Computed values

Pd2Cu in I4/mmm, (101)-oriented surface, 13.2 Å film; DFT-PBEsol; E_vac − EF: 4.89 eV
Na3InP2 in P21/c, Sn substituting for In (site 1 of 2), 1 in 8; DFT (r2SCAN) (remark: doubtful); substitutional energy: 1.05 eV
Ca3AlO in Pm-3m, point defect Ta_Ca, 1 in 24; SOGGA (remark: doubtful); substitutional energy: 2.28 eV
La2AlSi in Amm2, (010)-oriented surface, 9.0 Å film; PBEsol+SOC; E_vac − EF: 3.05 eV
Ba4SrTe5 in R-3m, point defect Se_Te (site 2 of 3), 1 in 20; N12-SX; computed width of the largest electronic gap close to EF: 2.381 eV; computed energy gap between occupied and unoccupied states: 2.381 eV
Li2VF6 in P42/mnm, neutral point defect Li_i, 36-atom cell; DFT (r2SCAN); maximum change in position of a host atom: 0.224 angstrom
La3Rh2CuIn3 in P31m; N12; electronic density of states near the Fermi level (within about 0.4 eV): 0.692 states/eV per atom
RuCuAl4 in I4/mmm, neutral point defect Va_Al, 24-atom cell, from the pure elements; PET-OMat-S (machine-learned potential); formation energy: 1.42 eV
LaPd4ZnAl2 in R-3m, Cd substituting for Zn, 1 in 4; DFT (r2SCAN); a-axis lattice constant: 4.290 angstrom; c lattice constant: 26.81 angstrom; average distance from the impurity site to the 8 nearest atoms: 2.688 angstrom; ΔV_atom/V_atom: 1.302 %
Mg8O2AsS5 in P1, close pair; r2SCAN+D3(BJ)-ATM; pair interaction energy E_int (negative values indicate attraction): -1.281 eV
In3Ga4AlAs8 in Amm2, neutral point defect H_i, 32-atom cell; DFT (r2SCAN); maximum change in position of a host atom: 0.463 angstrom
InSn2Se4 in I-42d, neutral point defect Va_In, 28-atom cell; DFT (r2SCAN); electronic density of states near the Fermi level (within about 0.4 eV): 0.240 states/eV per atom
Ba3Ti2SnO9 in Cmm2, neutral point defect Va_O (next to 2 Ti), 30-atom cell, from the pure elements; hybrid DFT (HSE06) (remark: doubtful: it includes the strain energy of another functional's geometry); formation energy: 6.27 eV
LaTiGe3 in P63/mmc, neutral point defect Va_La, 30-atom cell; DFT (r2SCAN); avg. 1NN radial relaxation around the defect (+ outward, − inward): -0.114 angstrom; maximum change in position of a host atom: 0.146 angstrom
Sc3GaAl2P6 in C222; hybrid DFT (HSE06) (remark: doubtful: the cell and its end members may not have kept one structure); mixing energy relative to Ga2AlP3 and Sc2AlP3 in the C222 structure: 35.16 meV atom⁻¹
Zr2SnTiTe8 in C2/m; rev-vdW-DF2; electronic density of states near the Fermi level (within about 0.4 eV): 0.488 states/eV per atom; mixing energy relative to Zr3TiTe8 and Sn3TiTe8 in the R-3m structure: 29.29 meV atom⁻¹
theta-Al2Cu in I4/mcm, (101)-oriented surface, 9.4 Å film; DFT (r2SCAN); electronic density of states near the Fermi level (within about 0.2 eV): 0.372 states/eV per atom
Sc6Se5S in C2/m, (010)-oriented surface, 11.4 Å film; DFT-PBEsol; E_surf: 0.86 J m⁻²
Nb10Si6C in P-31m; DFT (LDA); electronic density of states near the Fermi level (within about 0.4 eV): 0.482 states/eV per atom
Ac2SiBr2 in P-3m1; rVV10; compression modulus: 28 GPa
La2Cu2O5 in Pbam, (010) surface, 20.8 Å film; DFT (LDA); E_vac − EF: 4.54 eV
NiCu3 in R-3m; hybrid DFT (HSE06); V/N: 11.5 Å3/atom
SnSi2Ge6C in Cm; DFT-PBEsol; G_VRH: 51.73 GPa; E_Hill: 127.2 GPa; ω_max(Γ) of the simulation cell: 606.0 cm⁻¹; mixing energy relative to SnSi8C and SnGe8C in the Cm structure: 11.63 meV atom⁻¹; polycrystalline Poisson's ratio ν (Hill average): 0.230; hardness (Vickers, empirical estimate): 7.811 GPa
NaYP2S6 in P-1, neutral S vacancy (site 3 of 6), 40-atom cell, from the pure elements; DFT (LDA) (remark: doubtful: it includes the strain energy of another functional's geometry); formation energy: 1.73 eV
LaNi4In6 in I-42m, (001) surface, 14.2 Å film; PET-OMat-S (machine-learned potential); E_surf: 1.05 J m⁻²
MgHg2SeTe2 in Cm, (010)-oriented surface, 4.5 Å film; DFT (r2SCAN); E_surf: 0.19 J m⁻²
Sc4GaGeC2 in P-6m2; DFT-PBEsol (remark: without LO-TO splitting); ω_max(Γ): 567 cm⁻¹
CdO in P3m1, Zn substituting for Cd (site 2 of 6), 1 in 24; r2SCAN+D3(BJ); computed energy gap between occupied and unoccupied states: 0.107 eV
Ta4Mo3 in R3m, point defect Nb_Mo (next to 1 Mo and 7 Ta), 1 in 12; DFT (r2SCAN); a-axis lattice constant: 4.586 angstrom; c lattice constant: 19.53 angstrom; average distance from the impurity site to the 8 nearest atoms: 2.818 angstrom; ΔV_atom/V_atom: 0.580 %
HfRhZn2 in Cmm2; HSE12; computed energy gap: 0.00 eV
Nb5Cr4Fe in P4/mmm; hybrid DFT (HSE06) (remark: doubtful: it includes the strain energy of another functional's geometry); formation energy per atom: 0.34 eV per atom
SrCaTe4 in P4/nbm, neutral Ca-on-Te antisite, 24-atom cell, from the pure elements; PET-OMat-S (machine-learned potential); formation energy: -0.54 eV